Simulation summary

At the DFT (r2SCAN) level, Ti$_{3}$ZnIn$_{2}$ intermetallic (space group P4/mmm) shows an interband ε$_{2}$ at 0.5 eV of 38, an interband ε$_{2}$ at 0.75 eV of 26, an interband ε$_{2}$ at 1 eV of 32, an interband ε$_{2}$ at 1.25 eV of 27, an interband ε$_{2}$ at 1.5 eV of 21 and an interband ε$_{2}$ at 2 eV of 17.
According to DFT (r2SCAN), Nb$_{4}$Ru$_{4}$Ir$_{5}$ intermetallic (space group I4/m) has an interband ε$_{2}$ at 0.5 eV of 106, an interband ε$_{2}$ at 0.75 eV of 66, an interband ε$_{2}$ at 1 eV of 56, an interband ε$_{2}$ at 1.25 eV of 45, an interband ε$_{2}$ at 1.5 eV of 43 and an interband ε$_{2}$ at 2 eV of 41.
At the DFT (r2SCAN) level, SrLa$_{4}$Pd$_{4}$ intermetallic (space group I4/m) shows an interband ε$_{2}$ at 0.5 eV of 53, an interband ε$_{2}$ at 0.75 eV of 32, an interband ε$_{2}$ at 1 eV of 31, an interband ε$_{2}$ at 1.25 eV of 33, an interband ε$_{2}$ at 1.5 eV of 22 and an interband ε$_{2}$ at 2 eV of 9.2.
According to DFT (r2SCAN), TiRuIr$_{2}$ intermetallic (space group P4/mmm) has an interband ε$_{2}$ at 0.5 eV of 63, an interband ε$_{2}$ at 0.75 eV of 52, an interband ε$_{2}$ at 1 eV of 38, an interband ε$_{2}$ at 1.25 eV of 41, an interband ε$_{2}$ at 1.5 eV of 24 and an interband ε$_{2}$ at 2 eV of 32.
According to DFT (r2SCAN), CaPt$_{4}$In$_{6}$ intermetallic (space group I$\bar{4}$2m) has an interband ε$_{2}$ at 0.5 eV of 18, an interband ε$_{2}$ at 0.75 eV of 12, an interband ε$_{2}$ at 1 eV of 9.8, an interband ε$_{2}$ at 1.25 eV of 12, an interband ε$_{2}$ at 1.5 eV of 18 and an interband ε$_{2}$ at 2 eV of 17.
According to DFT (r2SCAN), ScMgInSn intermetallic (space group Pmmm) has an interband ε$_{2}$ at 0.5 eV of 41, an interband ε$_{2}$ at 0.75 eV of 25, an interband ε$_{2}$ at 1 eV of 24, an interband ε$_{2}$ at 1.25 eV of 24, an interband ε$_{2}$ at 1.5 eV of 36 and an interband ε$_{2}$ at 2 eV of 23.
According to DFT (r2SCAN), YPtGa4 (space group Cmcm) has an interband ε$_{2}$ at 3 eV of 17 and an interband ε$_{2}$ at 5 eV of 7.0.
According to DFT (r2SCAN), rhenium boride (Re$_{7}$B$_{3}$) (space group P6$_{3}$mc) has an interband ε$_{2}$ at 0.5 eV of 85, an interband ε$_{2}$ at 0.75 eV of 87, an interband ε$_{2}$ at 1 eV of 62, an interband ε$_{2}$ at 1.25 eV of 42, an interband ε$_{2}$ at 1.5 eV of 42 and an interband ε$_{2}$ at 2 eV of 30.
According to DFT (r2SCAN), platinum zinc silicide (Pt$_{3}$ZnSi$_{5}$) (space group C2/c) has an interband ε$_{2}$ at 3 eV of 8.8 and an interband ε$_{2}$ at 5 eV of 9.8.
At the DFT (r2SCAN) level, Ni$_{2}$ScB$_{2}$C (space group I4/mmm) shows an interband ε$_{2}$ at 0.5 eV of 16, an interband ε$_{2}$ at 0.75 eV of 14, an interband ε$_{2}$ at 1 eV of 19, an interband ε$_{2}$ at 1.25 eV of 23, an interband ε$_{2}$ at 1.5 eV of 23 and an interband ε$_{2}$ at 2 eV of 18.
According to DFT (r2SCAN), Ta6NbRu (space group I4/mmm) has an interband ε$_{2}$ at 3 eV of 19 and an interband ε$_{2}$ at 5 eV of 15.
At the DFT (r2SCAN) level, Pt$_{3}$AuZn$_{2}$ intermetallic (space group P4/mmm) shows an interband ε$_{2}$ at 3 eV of 10 and an interband ε$_{2}$ at 5 eV of 5.6.